Simulation summary

formula & case & theory & remark & result \\
\hline
bis(bis(trimethylsilyl)amido)tin adsorbed on bare Cu(111) & coverage 0.67 per nm², intact & r²SCAN+rVV10 & this method missed its lab check & Ead (negative values indicate attraction to the surface) -2.46 eV \\
TiCl4/amorphous Al2O3 adsorption system with a bare substrate & coverage 0.90 per nm², intact & rev-vdW-DF2//r²SCAN+rVV10 & not checked against measurements; one small patch, and a learned potential made the glass; at best metastable, as a reacted form is lower in r2SCAN+rVV10 & Ead (negative values indicate attraction to the surface) -2.19 eV \\
hexafluorobutadiene adsorbed on fluorinated monoclinic ZrO2(-111), with 18.0 F per nm² & coverage 0.75 per nm², intact & RPBE-D3//r²SCAN+rVV10 & not checked against measurements; the surface is metastable, as it has a lower form & Ead (negative values indicate attraction to the surface) -0.21 eV \\
H2O on clean Ru(10-10) & coverage 1.09 per nm², intact & RPBE & the same calculation in r2SCAN+rVV10 missed its lab check & Ead (negative values indicate attraction to the surface) -0.34 eV \\
TiCl4 on the fluorinated (111) surface of bixbyite In2O3 carrying 3.4 bridging F atoms per nm² & coverage 0.56 per nm², intact & HSE06-D3//r²SCAN+rVV10 & not checked against measurements; a bond of the surface opens & Ead (negative values indicate attraction to the surface) -2.39 eV \\
AlMe3 adsorbed on aminated monoclinic HfO2(001), with 3.8 bridging NH2 and 3.8 bridging OH per nm² & coverage 0.95 per nm², intact & HSE06-D3//r²SCAN+rVV10 & not checked against measurements; counts from the monomer, though the vapour can be largely dimers; the surface is metastable, as it has a lower form & Ead (negative values indicate attraction to the surface) -1.73 eV \\
C5Me5H adsorbed on α-cristobalite SiO2(101) with 4.9 single silanols per nm² & coverage 0.61 per nm², intact & HSE06-D3//r²SCAN+rVV10 & the same calculation in r2SCAN+rVV10 missed its lab check & Ead (negative values indicate attraction to the surface) -0.92 eV \\
SiH2I2 adsorbed on Si-terminated NiSi2(111) & - & r²SCAN+rVV10//rev-vdW-DF2 & the same calculation in rev-vdW-DF2 missed its lab check & adsorption energy, with more negative values meaning stronger binding -0.54 eV; ΔE_form with HI, SiH4 and H2 gases as the energy reference -1.95 eV \\
SiO/Mo(110) & - & r²SCAN+rVV10//rev-vdW-DF2 & the same calculation in rev-vdW-DF2 missed its lab check & adsorption energy, with more negative values meaning stronger binding -3.79 eV; ΔE_form with H2O, SiH4 and H2 gases as the energy reference -2.04 eV \\
H2S adsorbed on GaN(10-10) whose surface Ga and N atoms each bind a single F and a single H, respectively & coverage 1.01 per nm², intact & ωB97M-V//r²SCAN+rVV10 & not checked against measurements & Ead (negative values indicate attraction to the surface) -0.52 eV \\
BH3 precursor or gas species adsorbed on hydroxylated anatase TiO2(001), terminal OH site density 4.7/nm² & coverage 0.78 per nm², intact & r²SCAN+rVV10 & not checked against measurements; the real surface's reconstruction is left out; counts from the monomer, though the vapour can be largely dimers; at best metastable, as a reacted form is lower in r2SCAN+rVV10 & Ead (negative values indicate attraction to the surface) -1.26 eV \\
GaEt3 adsorbed on bare Ge(100), with buckled dimers (p(2×2)) & coverage 0.78 per nm², intact & HSE06-D3//r²SCAN+rVV10 & the same calculation in r2SCAN+rVV10 missed its lab check; at best metastable, as a reacted form is lower in r2SCAN+rVV10 & Ead (negative values indicate attraction to the surface) -1.36 eV \\